DFT results

Crystal & Symmetry & Theory & States at the Fermi level [per eV per atom] \\
\hline
Ti$_4$NiInN$_2$ & P$\bar{6}$m2 & r2SCAN & 0.62 \\
HfPt$_9$Zn$_2$ & P4/mmm & r2SCAN & 0.70 \\
Ta$_3$Nb$_2$Al & Cmmm & r2SCAN & 0.83 \\
SrCaRu2O6 & Pmc21 & r2SCAN & 0.29 \\